DFT results

Q: What does r2SCAN give for Ni14PtAu (space group Amm2)?
A: The net magnetic moment μ is 0.67 μB per atom.

Q: What does r2SCAN give for Y6RhIr5 (space group Cmmm)?
A: The net magnetic moment μ is 0.00 μB per atom.